Computed values

We ran r2SCAN+rVV10 on single-atom Sb on a free-standing graphene monolayer with a 4-atom vacancy (central C + 3 first neighbours) (remark: this method missed its lab check) and found that its binding energy at the global-minimum site with respect to the free atom, positive if bound is 2.34 eV, its saddle-point energy for passing through, measured from the free-atom limit is -0.45 eV, its energy at the most stable site relative to bulk Sb is 0.45 eV, its ΔE$_{TS}$ for passing through the sheet (ref. bulk Sb) is 2.34 eV, its relative energy of the deepest site (zero: adatom on pristine sheet) is -2.18 eV and its energy relative to an adatom on the pristine sheet at the transition state for passing through is -0.29 eV.

We ran PBEsol (partly with r2SCAN force constants) + T-matrix and Boltzmann transport on Ni on Si's site in 4H-SiC (P63mc) (4H polytype, hexagonal (h) Si site, charge -1, 3 unpaired electrons, no free-carrier scattering, 1e20 defects/cm³, 300 K, relaxation-time approximation) (remark: the same calculation in r2SCAN missed its lab check on dopants that give free carriers; the defect's scattering is probably a little low; leaves out scattering by the defect's spin or reorientation; from a small supercell, whose images affect the defect strongly) and found that its frequency below which phonons carry 50% of the heat is 2.8 THz and its phonon mean free path (MFP) at which cumulative κ reaches 50% of the total is 1300 nm.